Calculated properties

formula	case	method	remark	hole capture cross section by direct multiphonon emission at room temperature for the defect in charge state +1 [cm²]
zincite (ZnO)	V_O-Ag_Zn complex, net spin 1 μB at charge +2 and 0 μB at charge +1	DD-r²SCAN + one-dimensional multiphonon theory with HSE06 coupling	the carrier changes its orbital on the way; from an extrapolated curve; such values missed their lab check badly, and real capture can be far faster	5.7e-18